When the band of the O-H stretch of OH bonded to Hf (the 2nd highest in wavenumber of 3 such; one mode per cell) at the reacting site before the step Hf-O-H* + SiMe3(NMe2) → Hf-O-SiMe3* + HNMe2 (earlier: HfCl4 binds at O-H and loses Cl as HCl, then H2O replaces the grafted group's Cl with OH, releasing HCl (three times)) on Q³ α-cristobalite SiO₂(101) surface (4.9 SiOH nm⁻²) (slab model with a cell area of 1.6 nm²) is calculated with PBEsol (remark: not checked against measurements; rough, from few k-points), the integrated IR absorption intensity per cell, summed over both in-plane polarisations is 140 km/mol.

When the band of the C-H stretch of CH bonded to two C (5 modes per cell) at the reacting site after the step Si-H* + SiPh(OMe)3 → Si-SiPh(OMe)2* + MeOH on H-terminated Si(100)-(2×1) (one H per dimer atom) (slab model with a cell area of 1.2 nm²) is calculated with PBEsol (remark: not checked against measurements; the product may have lower forms; rough, from few k-points), the integrated IR absorption intensity per cell, summed over both in-plane polarisations is 29 km/mol.

When the band of the up-and-down vibration of H bonded to three Ru (one mode per cell) at the reacting site after the step RuCp2 → C10H9Ru* + H* (RuCp2 dissociates at a C-H bond of a ring) on pristine Ru(0001) slab (slab model with a cell area of 1.0 nm²) is calculated with r2SCAN+rVV10 (remark: not checked against measurements; the product may have lower forms), the surface-normal component of the infrared intensity per cell is 0.0 km/mol.